Ti2N2ClBr [R3m], neutral Ti vacancy (site 2 of 2), 24-atom cell, from the pure elements | DFT-LDA | ΔE_f 10.85 eV
PtBaSi₃ [I4mm, no. 107], Sr_Ba defect, on 1 of 5 sublattice sites | DFT-LDA (remark: doubtful: it includes the strain energy of another functional's geometry) | energy of substitution -0.13 eV
tetradymite-type Sb₂SeTe₂, P_Se defect, ε_biaxial = -0.8%, strain plane (0001) in the ordered-cell basis, doping level 1/7 | PBE+D3(BJ) | length of lattice vector a 4.153 Å | cell parameter along the c axis 29.33 Å | ⟨d_NN⟩ (dopant site, 6-fold coordination) 2.849 Å | volumetric strain based on volume per atom -0.724 %
anatase hafnia [I4₁/amd, no. 141], V_O[0] defect, 30-atom cell, O-rich growth conditions | MACE-MPA-0 (machine-learned potential) | ΔE_f 5.89 eV
MgZnSiO4 [Imma], Cu substituting for Zn, 1 in 4 | DFT (PBEsol) | length of lattice vector a 5.691 Å | b-axis lattice constant 5.807 Å | cell parameter along the c axis 8.082 Å | ⟨d_NN⟩ (dopant site, 6-fold coordination) 2.090 Å | volumetric strain based on volume per atom -0.193 %
LiTiO2 [P4/mmm], (110) surface, 8.4 Å film | DFT (PBE) | average nearest-neighbor distance 1.993 Å | vertical distance between the film's topmost and bottommost nuclei 6.508 Å | minimum interatomic distance 1.989 Å
Cu2As [P4/nmm], (001) surface, 17.8 Å film | PBE+D3(BJ) (remark: doubtful: it includes the strain energy of another functional's geometry) | specific surface energy 1.35 J/m^2
Ga₂InSc₂N₅ [Cm, no. 8] | DFT (PBE) | V/N 11.2 Å³/atom
GeSi₂O₆ [C2, no. 5], Ga_Ge defect, on 1 of 4 sublattice sites | DFT (PBEsol) | length of lattice vector a 8.762 Å | b-axis lattice constant 4.927 Å | cell parameter along the c axis 5.516 Å | ⟨d_NN⟩ (dopant site, 4-fold coordination) 1.819 Å | volumetric strain based on volume per atom 1.428 %
yttrium oxyselenide (Y₂O₂Se) [P3̄m1, no. 164], (112̄0)-oriented surface, 7.7 Å thick layer | DFT (PBE) | IP 4.40 eV
SnGe2S2Se3Te, sheet | hybrid DFT (HSE06) | calculated band gap 0.00 eV
Ni₃PdGe₂Si₂ [Pm, no. 6] | DFT (PBE) | length of lattice vector a 5.408 Å | b-axis lattice constant 3.437 Å | cell parameter along the c axis 5.908 Å | conventional unit-cell parameter β 90.30 °
Föppl-structure lithium peroxide(112̄0), 7.9 Å thick layer | DFT (PBE) | IP 4.54 eV
PtS2 [P-3m1], sheet, 2 layers | HSEsol | calculated E_g (direct) 1.921 eV
beta-tridymite silica [P6₃/mmc, no. 194] | HSE06+D3(BJ) | calculated band gap 7.09 eV [observed: SiO2 (amorphous): band gap 9.3 eV (photoconductivity)]
GaInPSb(112̄0) [R3m, no. 160], 4.3 Å thick layer | DFT (PBEsol) | IP 5.15 eV
CdZnS2 [Pm], neutral Cd vacancy (site 3 of 3), 24-atom cell | DFT (PBE) | average outward displacement of the defect's nearest neighbors -0.092 Å | largest host-atom relaxation distance 0.192 Å
CdZnO2 [P4/mmm] | PW91 | V/N 12.0 Å³/atom
Hf₂LaKO₆(1 0 0) [I4̄2m, no. 121], 11.4 Å thick layer | DFT (PBEsol) | IP 5.95 eV
CsScF4 [I-4m2], (100) surface, 12.2 Å film | DFT (PBE) (remark: doubtful: it includes the strain energy of another functional's geometry) | specific surface energy -0.06 J/m^2
GeTiO₄(1 0 0) [Cmmm, no. 65], 6.5 Å thick layer | PET-OMAD-S (machine-learned potential) | specific surface energy 0.48 J/m^2
Bi3Sb3SeTe8 [P1], neutral Sb-on-Bi antisite (site 2 of 3), 30-atom cell | hybrid DFT (HSE06) (remark: doubtful: differences from other cells or methods may come from unequal k-meshes, smearings or other settings) | calculated largest spacing between adjacent energy levels near the Fermi level 0.353 eV | calculated ε(lowest unoccupied) − ε(highest occupied) 0.353 eV
Si₂CGe(112̄0) [P3m1, no. 156], 3.5 Å thick layer | PBE+D3(BJ) | IP 4.57 eV
CoFeTi₂O₆ [R3, no. 146] | DFT (PBE) | net spin moment 0.70 μB per atom